At the DFT (r2SCAN) level, a (121)-oriented ThMnAl surface (Imma) shows a r2SCAN E_ads(CH4, molecular) of -0.21 eV.